{"compound": "triclinic InGa5P3Sb3", "space_group": "P1, No. 1", "system": "neutral Sb on the Ga site (Sb_Ga) (site 2 of 5), vs. pure elements, 24 atoms/cell", "method": "mBEEF", "remark": "doubtful: it includes the strain energy of another functional's geometry", "formation energy [eV]": 1.9}
{"compound": "rhombohedral ordered In0.5Ga0.5Sb", "space_group": "R3m, No. 160", "system": "neutral Sb on the Ga site (Sb_Ga) (site 1 of 2), 32-atom host supercell", "method": "PBEsol", "density of states within about 0.4 eV of the Fermi level [states/eV per atom]": 0.158}